reaction GeHI₂⁺(g) → GeHI(g) + I⁺(g)
functional: ωB97M-V//ωB97X-D3(BJ)
remark: not checked against measurements
dissociation energy D_0: 4.00 eV

rutile polymorph of TiO₂, (110) film at +3% biaxial strain, space group Ima2, the ideal rutile cell's axes a ≤ b
functional: DFT-PBEsol
remark: not checked against measurements; undoped rutile TiO2 comes out much too soft
mean Ti polar displacement along the a axis: 0.000 Å
average Ti polar off-centering along b: 0.000 Å
average c-axis polar displacement of titanium atoms: 0.063 Å

an intermediate of the gas-phase insertion AlH(CH3)2 + SiF2 → Al(SiHF2)(CH3)2, singlet, with both the old and the new bonds, off the path
functional: PBE0-D3(BJ)//ωB97X-D3(BJ)
remark: not checked against measurements
ΔH(298 K) relative to separated reactants: -103.9 kJ mol⁻¹

amorphous Al₂O₃ with 7.2 OH/nm², reaction OH* + BuCCH → C6H9* + H2O (BuCCH = 1-hexyne), lateral cell area 1.11 nm², under 10 Pa of gas
functional: transition-state theory on ωB97M-V//r2SCAN+rVV10
remark: not checked against measurements; one patch of a glass that a learned potential made; the slab has a lower form
Arrhenius activation energy of the gaseous product's desorption step, 250 °C: 1.02 eV
log10 of the first-order rate constant for desorption of the gaseous product in s⁻¹ at 250 °C: 6.9

gaseous InEt2(hmds), name: (bis(trimethylsilyl)amido)diethylindium (INCA-1)
functional: ωB97M-V//ωB97X-D3(BJ)
E(cation//cation) − E(cation//neutral): -0.54 eV

an isolated pair of neutral Al and Se atoms, lowest electronic state found, spin-unrestricted
functional: scalar-relativistic ωB97M-V
remark: unlike r2SCAN's
Nα − Nβ at R = 0.3 Å: 1
Nα − Nβ at R = 0.35 Å: 1

gaseous tetrakis(diethylamido)titanium (Ti(NEt2)4), Ti atom (bonded to 4 N), free gas-phase molecule
functional: r2SCAN+rVV10
d_min(Ti–N): 1.91 Å
largest bond length d(Ti–N): 1.92 Å

an isolated pair of neutral Ni atoms, lowest electronic state found, relative to the separate atoms
functional: scalar-relativistic CCSD(T)
remark: not checked against measurements; less sure, as one determinant describes the pair poorly
interaction energy ΔE_int at 1.6 Å: 1.792 eV